Simulation summary

We ran r²SCAN on GeNd4Te3 (I4/mmm) and found that its ratio of the second-largest to the largest principal plasma energy is 1, its solar absorptance of a flat surface is 61 %, its visible light transmittance of a film 10 nm thick is 50 %, its Q_LSP (−ε′/ε″) at 633 nm is 0.00, its R(633 nm) is 28 % and its reflectance difference between polarizations at 633 nm is 10 points.